First-principles data

- Sn$_{3}$Ge$_{8}$Si in P3m1, As$_{\mathrm{Ge}}$ (site 4 of 8), 1 in every 24 substituted: r²SCAN a 4.159 Å, unit cell dimension c 20.54 Å, average nearest-neighbor distance at the 4-coordinate dopant site 2.618 Å, volumetric strain based on volume per atom 0.456 %